{"formula": "La2IrO5(101)", "sg": "I4/m, No. 87", "case": "outermost layer O, subsurface O and La", "xc": "DFT (r2SCAN)", "specific surface energy [J/m^2]": 0.69}
{"formula": "CaAl2O(BO3)2", "sg": "R-3c, No. 167", "case": "F dopant on an O site, site 6a at 0 0 0.25", "xc": "hybrid DFT (HSE06)", "trap level Et − Ev (+1/-1) [eV]": 5.38, "trap depth Ec − Et (+1/-1) [eV]": 1.21}
{"formula": "SnS2", "sg": "R-3m", "case": "Sn on S's site, site 6c at 0 0 0.36, in the growth that favours it most", "xc": "r2SCAN+rVV10 with HSE06 band edges", "remark": "further charges may be stable", "charge-state +4 formation energy (EF at the VB maximum) [eV]": -5.30, "charge-state +3 formation energy (EF at the VB maximum) [eV]": -3.08, "charge-state +2 formation energy (EF at the VB maximum) [eV]": -1.35, "charge-state +1 formation energy (EF at the VB maximum) [eV]": 0.53, "charge-state 0 formation energy (EF at the VB maximum) [eV]": 2.27, "charge-state -2 formation energy (EF at the VB maximum) [eV]": 6.62}
{"formula": "Mg2Ge3O8(111)", "sg": "C2/m, No. 12", "case": "outermost layer O, subsurface GeO", "xc": "DFT (r2SCAN)", "ESS − EV (filled surface states) [eV]": 0.48, "directionally averaged tensile surface stress [N/m]": -0.4}
{"formula": "beta-Ga2O3", "case": "vacancy on the O sublattice paired with a C dopant on an O site", "xc": "hybrid DFT (HSE06)", "remark": "C_O–v_O(+6) may not be converged; the host may rearrange around C_O–v_O(+6)", "metastable trap level Et − Ev (+6/+5) [eV]": 1.84, "metastable trap depth Ec − Et (+6/+5) [eV]": 2.34}
{"formula": "Ho2Cu2In", "sg": "P4/mbm", "case": "(100) surface, ending in Ho over Cu", "xc": "DFT (r2SCAN)", "directionally averaged tensile surface stress [N/m]": 0.8}
{"formula": "Sr2ScIrO6", "sg": "C2/m", "case": "(20-1) surface, ending in half a plane of Sc over 2 O", "xc": "DFT (r2SCAN)", "directionally averaged tensile surface stress [N/m]": 0.0}
{"formula": "Ba2Cu2Cd2S5", "sg": "C2/m, No. 12", "case": "N dopant on a S site, site 4i at 0.13 0 0.44, in the growth that favours it most", "xc": "r2SCAN with HSE06 band edges", "formation energy for EF in the middle of the band gap [eV]": 3.26}
{"formula": "Sr3B6O11F2", "sg": "P21, No. 4", "case": "F self-interstitial", "xc": "r2SCAN with HSE06 band edges", "number of singly occupied orbitals in the +1 charge state": 0.00, "number of singly occupied orbitals in the 0 charge state": 1, "number of singly occupied orbitals in the -1 charge state": 0.00}
{"formula": "Bi(BF4)3", "sg": "P63/m, No. 176", "case": "interstitial H", "xc": "r2SCAN with HSE06 band edges", "number of singly occupied orbitals in the +1 charge state": 0.00, "number of singly occupied orbitals in the 0 charge state": 1, "number of singly occupied orbitals in the -1 charge state": 0.00}
{"formula": "BaTe2", "sg": "I4/mcm, No. 140", "case": "N dopant on a Te site, in the growth that favours it most", "xc": "r2SCAN+rVV10 with HSE06 band edges", "formation energy for EF in the middle of the band gap [eV]": 4.10}
{"formula": "CsNa8B21O36", "sg": "I-4, No. 82", "xc": "DFT (r2SCAN)", "formation energy per atom [eV/atom]": -2.55}
{"formula": "Zn2SeS", "sg": "P3m1", "case": "interstitial S, in the growth that favours it most", "xc": "r2SCAN with HSE06 band edges", "formation energy for EF in the middle of the band gap [eV]": 2.16}
{"formula": "CdZn4Te4Se(010)", "sg": "Imm2, No. 44", "case": "outermost layer Te, subsurface Zn and Zn, from the bulk band edges", "xc": "r2SCAN+rVV10", "electron affinity (EA) [eV]": 3.89}
{"formula": "CdGaPS", "sg": "R3m, No. 160", "case": "Li dopant on a Cd site", "xc": "DD-RSH-CAM", "remark": "further charges may be stable", "trap level Et − Ev (0/-1) [eV]": 0.40, "trap depth Ec − Et (0/-1) [eV]": 1.97}
{"formula": "moganite (SiO2)", "case": "N dopant on an O site, site 8f at 0.21 0.43 0.69, in the growth that favours it most", "xc": "r2SCAN with HSE06 band edges", "formation energy for EF in the middle of the band gap [eV]": 2.40}
{"formula": "rutile (TiO2)", "case": "In dopant on a Ti site", "xc": "r2SCAN with HSE06 band edges", "remark": "further charges may be stable", "trap level Et − Ev (0/-1) [eV]": 0.07, "trap depth Ec − Et (0/-1) [eV]": 3.32}
{"formula": "Sr2Bi2O5", "sg": "P21/m, No. 11", "case": "Sn dopant on a Bi site, site 2e at 0.62 0.25 0.04", "xc": "r2SCAN with HSE06 band edges", "trap level Et − Ev (+1/-1) [eV]": 1.93, "trap depth Ec − Et (+1/-1) [eV]": 1.28}
{"formula": "SiSeS", "sg": "C2/m, No. 12", "xc": "r2SCAN+rVV10", "formation energy per atom [eV/atom]": -0.61}
{"formula": "Ba3SbBO3", "sg": "P63/mmc, No. 194", "case": "neutral vacancy on the O sublattice, O-rich", "xc": "r2SCAN+rVV10", "unrelaxed defect formation energy [eV]": 6.69, "Δμ_tot [Bohr magnetons]": 0.0}
{"formula": "TmMoO4F", "sg": "C2/m, No. 12", "case": "vacancy on the F sublattice", "xc": "r2SCAN with HSE06 band edges", "remark": "further charges may be stable", "emission bandwidth at 300 K for hole capture by a center of charge 0 [eV]": 0.76}
{"formula": "Ge2SeS", "sg": "P21/m", "case": "(103) surface, ending in Se over S", "xc": "r2SCAN+rVV10", "specific surface energy [J/m^2]": 0.36}
{"formula": "BaSb2Se4", "sg": "P21/c, No. 14", "case": "La dopant on a Ba site, site 4e at 0.34 0.7 0.9, in the growth that favours it most", "xc": "r2SCAN+rVV10 with HSE06 band edges", "remark": "further charges may be stable", "formation energy for EF in the middle of the band gap [eV]": 0.06}
{"formula": "wurtzite GaN", "sg": "P63mc", "case": "P on N's site next to Sc on Ga's site", "xc": "hybrid DFT (HSE06)", "remark": "P_N–Sc_Ga(+6) can rearrange into a lower defect; P_N–Sc_Ga(+6) may not be converged", "binding energy Eb (energy cost of separating the pair) for EF at the VBM [eV]": 0.23}
{"formula": "Ba2ZnO3", "sg": "C2/c", "case": "(010) surface, ending in 2 Ba over 2 O, from the bulk band edges", "xc": "hybrid DFT (HSE06)", "electron affinity (EA) [eV]": -0.93}
{"formula": "HfS1.778Se0.222", "sg": "P-3m1, No. 164", "case": "disordered solid solution", "xc": "hybrid DFT (HSE06)", "theoretical fundamental gap including spin–orbit effects [eV]": 1.72, "lowest direct bandgap Eg^dir at the computed k-points [eV]": 2.71, "theoretical bowing constant of the band gap [eV]": 0.41}
{"formula": "zircon-type ScPO4", "sg": "I41/amd, No. 141", "case": "Mn dopant on a Sc site", "xc": "hybrid DFT (HSE06)", "remark": "further charges may be stable", "trap level Et − Ev (+1/0) [eV]": 0.40, "trap depth Ec − Et (+1/0) [eV]": 6.30, "trap level Et − Ev (0/-1) [eV]": 1.61, "trap depth Ec − Et (0/-1) [eV]": 5.09}
{"formula": "LiCaYBr6", "sg": "P-31c, No. 163", "case": "vacancy on the Br sublattice, in the growth that favours it most", "xc": "r2SCAN+rVV10 with HSE06 band edges", "charge-state +1 formation energy (EF at the VB maximum) [eV]": -2.46, "charge-state 0 formation energy (EF at the VB maximum) [eV]": 1.58, "charge-state -1 formation energy (EF at the VB maximum) [eV]": 6.38}
{"formula": "Cr3Ge", "sg": "Pm-3n", "case": "dilute Ga solute", "xc": "DFT (r2SCAN)", "remark": "it replaces Ge; with a chemical potential of -0.03 eV for the replaced atom", "E_sol relative to the pure solute element [eV]": -0.05}
{"formula": "double perovskite Ba2ScTaO6", "sg": "Fm-3m", "case": "O vacancy", "xc": "r2SCAN with HSE06 band edges", "remark": "further charges may be stable", "trap level Et − Ev (+2/+1) [eV]": 3.24, "trap depth Ec − Et (+2/+1) [eV]": 1.42, "trap level Et − Ev (+1/0) [eV]": 4.16, "trap depth Ec − Et (+1/0) [eV]": 0.50}
{"formula": "K4(H2P2O7)2·H2O", "sg": "C2/c, No. 15", "case": "vacancy on the H sublattice, site 8f at 0.09 0.3 0.65, in the growth that favours it most", "xc": "r2SCAN with HSE06 band edges", "remark": "further charges may be stable", "charge-state 0 formation energy (EF at the VB maximum) [eV]": 1.77, "charge-state -1 formation energy (EF at the VB maximum) [eV]": 3.61}
{"formula": "Y4Ti3GeO14", "sg": "R-3m, No. 166", "case": "interstitial H, in the growth that favours it most", "xc": "r2SCAN with HSE06 band edges", "formation energy for EF in the middle of the band gap [eV]": 0.48}